| crystal | space group | theory | remark | energy of formation [eV/atom] |
|---|---|---|---|---|
| CdSnPAs | I2₁2₁2₁ | r2SCAN | - | -0.18 |
| Ga₂TeSSe | Cc | PET-OMat-S (machine-learned potential) | - | -0.51 |
| Ga₂AlN₂P | Imm2 | LDA | doubtful: it includes the strain energy of another functional's geometry | -0.64 |
| ScCuIn | P6₃/mmc | MACE-MPA-0 (machine-learned potential) | - | -0.33 |